Crystal	Space group	System	Theory	Remark	Result
Ni2Si	Pnma	Ag migration by the vacancy mechanism, on Ni's site, paired with a vacancy of Ni, axes b < a < c, rich limits set by the pure elements or spontaneous vacancies, ignoring other compounds	DFT (r2SCAN)	this method missed its lab check; diffusion in real samples may be far faster	activation energy for diffusion including vacancy formation in the nickel-rich limit 2.21 eV; activation energy for diffusion including vacancy formation in the silicon-rich limit 1.42 eV
hafnium diboride	P6/mmm, #191	Bi diffusion by exchange with a vacancy, at a Hf lattice site with a paired Hf vacancy, rich limits bounded by the pure elements or by spontaneously forming vacancies, no competing compounds included	optB86b-vdW on r2SCAN geometries	the same calculation in r2SCAN missed its lab check; may not be converged with the cell's size; an upper bound; diffusion in real samples may be far faster	activation energy for diffusion including vacancy formation in the hafnium-rich limit 10.10 eV; activation energy for diffusion including vacancy formation in the boron-rich limit 6.97 eV
zirconium carbide	Fm-3m, #225	Ir diffusion by exchange with a vacancy, at a C lattice site with a paired C vacancy, rich limits bounded by the pure elements or by spontaneously forming vacancies, no competing compounds included	DFT (r2SCAN)	this method missed its lab check; diffusion in real samples may be far faster	activation energy for diffusion including vacancy formation in the zirconium-rich limit 2.45 eV; activation energy for diffusion including vacancy formation in the carbon-rich limit 3.59 eV
RuSi	Pm-3m	Mo migration by the vacancy mechanism, on Si's site, paired with a vacancy of Si, rich limits set by the pure elements or spontaneous vacancies, ignoring other compounds	PBEsol on r2SCAN geometries	the same calculation in r2SCAN missed its lab check; an upper bound; diffusion in real samples may be far faster	activation energy for diffusion including vacancy formation in the ruthenium-rich limit 3.03 eV; activation energy for diffusion including vacancy formation in the silicon-rich limit 3.95 eV
AlTi2C	P6_3/mmc, #194	Ga diffusion by exchange with a vacancy, occupying the Al lattice site, associated with a missing Al atom	optB86b-vdW on r2SCAN geometries	the same calculation in r2SCAN missed its lab check; diffusion in real samples may be far faster	Q with thermal equilibrium vacancies (relative to bulk Al) 3.75 eV
vanadium nitride	P-6m2, #187	Be diffusion by exchange with a vacancy, at a V lattice site with a paired V vacancy, rich limits bounded by the pure elements or by spontaneously forming vacancies, no competing compounds included	PBEsol on r2SCAN geometries	the same calculation in r2SCAN missed its lab check; a structure wasn't relaxed in its final electronic state; diffusion in real samples may be far faster	activation energy for diffusion including vacancy formation in the vanadium-rich limit 6.37 eV; activation energy for diffusion including vacancy formation in the nitrogen-rich limit 3.62 eV
RhSi	Pnma	Mn migration by the vacancy mechanism, on Rh's site, paired with a vacancy of Rh, axes b < a < c, rich limits set by the pure elements or spontaneous vacancies, ignoring other compounds	optB86b-vdW on r2SCAN geometries	the same calculation in r2SCAN missed its lab check; an upper bound; diffusion in real samples may be far faster	activation energy for diffusion including vacancy formation in the rhodium-rich limit 5.28 eV; activation energy for diffusion including vacancy formation in the silicon-rich limit 3.71 eV
palladium silicide	P-62m, #189	Ir diffusion by exchange with a vacancy, at a Pd lattice site with a paired Pd vacancy, rich limits bounded by the pure elements or by spontaneously forming vacancies, no competing compounds included	PBEsol on r2SCAN geometries	the same calculation in r2SCAN missed its lab check; diffusion in real samples may be far faster	activation energy for diffusion including vacancy formation in the palladium-rich limit 3.07 eV; activation energy for diffusion including vacancy formation in the silicon-rich limit 1.93 eV
niobium disilicide	P6_222, #180	Zn diffusion by exchange with a vacancy, at a Si lattice site with a paired Si vacancy, rich limits bounded by the pure elements or by spontaneously forming vacancies, no competing compounds included	PBEsol on r2SCAN geometries	the same calculation in r2SCAN missed its lab check; diffusion in real samples may be far faster	activation energy for diffusion including vacancy formation in the niobium-rich limit 2.60 eV; activation energy for diffusion including vacancy formation in the silicon-rich limit 3.58 eV
divanadium nitride	P-31m, #162	Ta diffusion by exchange with a vacancy, at a V lattice site with a paired V vacancy, rich limits bounded by the pure elements or by spontaneously forming vacancies, no competing compounds included	RPBE on r2SCAN geometries	the same calculation in r2SCAN missed its lab check; diffusion in real samples may be far faster	activation energy for diffusion including vacancy formation in the vanadium-rich limit 4.96 eV; activation energy for diffusion including vacancy formation in the nitrogen-rich limit 3.69 eV
Ni3Si	Pm-3m	Au migration by the vacancy mechanism, on Ni's site, paired with a vacancy of Ni, rich limits set by the pure elements or spontaneous vacancies, ignoring other compounds	optB86b-vdW on r2SCAN geometries	the same calculation in r2SCAN missed its lab check; an upper bound; diffusion in real samples may be far faster	activation energy for diffusion including vacancy formation in the nickel-rich limit 2.39 eV; activation energy for diffusion including vacancy formation in the silicon-rich limit 1.79 eV
ditungsten carbide	P-31m, #162	Cr diffusion by exchange with a vacancy, at a W lattice site with a paired W vacancy, rich limits bounded by the pure elements or by spontaneously forming vacancies, no competing compounds included	RPBE on r2SCAN geometries	the same calculation in r2SCAN missed its lab check; diffusion in real samples may be far faster	activation energy for diffusion including vacancy formation in the tungsten-rich limit 3.75 eV; activation energy for diffusion including vacancy formation in the carbon-rich limit 3.70 eV